Simulation summary

TaGaOBr2Cl2 in P1, triclinic; rev-vdW-DF2; average Br nearest-neighbor distance 2.553 Å
ZrBr2I2 in C2/c; HSE06+D3; average Br nearest-neighbor distance 2.475 Å
ordered KI1.5Br0.5 in C2/m, monoclinic; DFT-PBEsol; average Br nearest-neighbor distance 2.728 Å; average I nearest-neighbor distance 3.016 Å
CsBr2 in C2/m, monoclinic; DFT-HSE06; average Br nearest-neighbor distance 2.693 Å
Cs2MgBrCl3 in Immm, orthorhombic; DFT-HSE06; average Br nearest-neighbor distance 2.698 Å
Au3Te6BrCl2 in P1, triclinic; rVV10; average Br nearest-neighbor distance 3.006 Å
Cs2InBr2Cl3 in Fmm2, orthorhombic; DFT-r2SCAN; average Br nearest-neighbor distance 2.640 Å